First-principles data

PBEsol run on Ba/Ta co-doped orthorhombic Pbcn HfO₂ with 3.12% Ba and 6.25% Ta on the cation sites, fully relaxed Hf₂₉Ta₂BaO₆₄ supercell, one special quasi-random structure (remark: not checked against measurements) finished: energy difference from the polar Pca2_1 phase, E − E(Pca2_1) = 41.4 meV per formula unit